DFT results

K2PbNiAs2 in Cmce
functional: DFT (PBE)
ΔH_f: -0.17 eV per atom

PtNi3Ge2Si2 in Pm, -4.5% strain along [001], no Poisson relaxation
functional: DFT (PBE)
DOS near E_F (about ±0.2 eV): 0.279 states/eV per atom
energy difference ΔE with respect to the unstrained lattice: 20.03 meV atom⁻¹
uniaxial stress (tension positive): -10.64 GPa